{"formula": "monoclinic K2NaInBr4", "sg": "P2/m", "case": "point defect Tl_In, on 1 of 4 sublattice sites", "xc": "HSE06", "substitution energy E_sub [eV]": -0.48}
{"formula": "tetragonal ZrNi2Si2", "sg": "I4/mmm", "case": "point defect Pd_Zr, on 1 of 5 sublattice sites", "xc": "vdW-DF2", "remark": "doubtful: it includes the strain energy of another functional's geometry", "substitution energy E_sub [eV]": 2.50}